At the r2SCAN+rVV10 level, the reaction SiCl3* + H* → SiCl2* + HCl(g) (elimination from an adsorbed fragment; the group's Cl leaves with the other site's H, and its Si atom bonds to that site) at neighbouring atoms of two dimers in one row (Ge-SiCl3 and Ge-H) on H-terminated Ge(001)-(2×1) except at the reaction site (2.56 nm² supercell) shows a product-state bond length of the newly formed Si–Ge bond of 2.46 Å.